Simulation summary

crystal, symmetry, case, functional, remark, result, expt.
SnSiO4, Cmmm, +1.5% shear strain between [001] and [010], r2SCANh, -, calculated Eg 3.93 eV, -
VO2(R), -, uniaxial strain ε = -1% along [110], PET-OMat-S (machine-learned potential), doubtful: it relaxed to a cell whose proportions differ from the given one's by over 8%; without LO-TO splitting, highest Γ-point phonon frequency 779 cm^-1, "unstrained VO2 (low-temperature phase, P21/c): highest zone-centre phonon = 710 cm⁻¹ (infrared-active, E perpendicular to a_m, infrared spectroscopy)"